Simulation summary

InSbSe3 (P21/m) was studied in derived from AMSET without the carriers' screening of phonons (r2SCAN's bands fitted to HSE06's, with spin-orbit coupling), and from the phonons' Boltzmann equation (r2SCAN+rVV10), where its peak figure of merit with electrons at 600 K for the lattice scaled from 300 K equals 0.458.
CaPd2Si (Pnma) was studied in r2SCAN, from the Fermi surface, where its mean plasma frequency equals 3.69 eV.